Simulation summary

Formula	Symmetry	Case	Theory	Surface energy per unit area [J/m²]
C6O2F4	P21/c	(011) surface	r2SCAN+rVV10	0.18